Computed values

Task: estimate the TASK result for La on Hf's site near the interface of monoclinic HfO2(001) on amorphous SiO2 (0.9 Å into the monoclinic HfO2 from interface 2, at a site bonded to 7 O) (remark: one site in one model; a metastable level in HSE06; the same calculation in HSE06 missed its lab check).
Answer: Et − EV (0/-1, m-HfO₂) 0.75 eV